Simulation summary

GaN in the flat-layer P6_3/mmc-type hexagonal structure (planarity imposed), with Be on 12.5% and Ge on 12.5% of cation sites (stress-free, one quasi-random Ga36Be6Ge6N48 cell) was studied in r²SCAN+rVV10 (remark: not checked against measurements), where its a lattice parameter equals 3.228 angstrom and its lattice constant c equals 4.767 angstrom.